Simulation summary

With r2SCAN+SOC, we obtain for a neutral Hf vacancy (6-fold site) in Hf10PtSb5 (C2) (32-atom cell, from the pure elements) (remark: doubtful: it includes the strain energy of another functional's geometry) a ΔEf of 1.58 eV.
Calculations on a (010)-oriented SrSbO2Cl surface (P21/m, No. 11) (12.5 Å slab) with r2SCAN yield an electron affinity (EA) of 1.88 eV.
Calculations on a (10-10)-oriented SnAuSc surface (P63mc, No. 186) (15.7 Å slab) with GAM (remark: doubtful: it includes the strain energy of another functional's geometry) yield a surface energy σ of 0.85 J/m2.
Calculations on CuSc2Ge2 (C2/m, No. 12) with MACE-MPA-0 (machine-learned potential) yield a Voigt–Reuss–Hill shear modulus of 54.21 GPa, a VRH-averaged elastic modulus E of 135.6 GPa, a Hill-averaged Poisson ratio of 0.250, a polycrystalline longitudinal sound velocity of 5.410 km s⁻¹, a polycrystalline shear wave velocity of 3.123 km s⁻¹ and a θD^el of 395.0 K.
Calculations on neutral hydrogen at an interstitial site (H_i) in Cu3Ag2Pd4 (C2/m, No. 12) (36-atom simulation cell, with respect to the elemental phases) with PET-OMAD-S (machine-learned potential) yield a ΔEf of -0.39 eV.
Calculations on niobium incorporated on the titanium sublattice (Nb_Ti) (site 2 of 2) in Ru2TaTi (Cmmm, No. 65) (substitution level 1/6) with HSE06 (remark: doubtful: it includes the strain energy of another functional's geometry) yield a substitution energy E_sub of 1.64 eV.
With HSEsol, we obtain for a (110)-oriented Ni2PdPtFe6 surface (P4mm, No. 99) (5.6 Å slab) a calculated energy band gap of 0.00 eV.
With mBEEF, we obtain for the (100) surface of CsRbBi2S4 (C2) (15.7 Å film) a calculated smallest direct gap of 2.198 eV.
Calculations on neutral antisite zinc on the zirconium sublattice (Zn_Zr) in Zn3Ni2PtZr3 (P31m, No. 157) (27-atom simulation cell, with respect to the elemental phases) with r2SCAN yield a ΔEf of 1.65 eV.
Calculations on carbon incorporated on the germanium sublattice (C_Ge) in SnGeSi6 (Pmm2, No. 25) (substitution level 1/4) with LDA (remark: doubtful: it includes the strain energy of another functional's geometry) yield a substitution energy E_sub of 1.62 eV.
With PBEsol, we obtain for a (100)-oriented PbCs2F2Cl2 surface (I4/mmm, No. 139) (7.3 Å slab) an electron affinity (EA) of 1.60 eV.
Calculations on Y2CaTe3 (P-3m1, No. 164) with r2SCAN yield an electronic DOS in a window of about ±0.4 eV centered on the Fermi energy of 0.378 states/eV per atom.
With PBEsol, we obtain for Zn3Cu2Nb (P4/mmm, No. 123) a single-crystal elastic constant C33 of 163.2 GPa, a single-crystal elastic constant C44 of 111.7 GPa, a Hill-averaged Poisson ratio of 0.330, a polycrystalline longitudinal sound velocity of 5.069 km s⁻¹, a polycrystalline shear wave velocity of 2.553 km s⁻¹ and a θD^el of 359.2 K.
Calculations on Ag substituting for Zn in Rh2ZnSn4 (R-3m) (1 in 4) with r2SCAN yield a substitution energy E_sub of 0.17 eV.
With HSE06, we obtain for germanium incorporated on the aluminum sublattice (Ge_Al) (site 2 of 3) in Al5Mo (P6322, No. 182) (substitution level 1/30) (remark: doubtful: it includes the strain energy of another functional's geometry) a substitution energy E_sub of 0.56 eV.
Calculations on a (100)-oriented Zn2ZrSb surface (I-4m2, No. 119) (4.0 Å slab) with r2SCAN yield a mean nearest-neighbour (NN) spacing of 2.778 Å, an extent of the slab's atomic coordinates along the surface normal of 2.665 Å and a shortest interatomic distance of 2.732 Å.